First-principles data

HBr on Br-precovered Mo(110) (5.3 Br/nm²), cell cross-section 1.12 nm^2 / rev-vdW-DF2 / shortest interfacial Br–Mo bond, adsorbate Br to surface Mo: 2.75 Å / Br–H bond distance in the adsorbate: 1.47 Å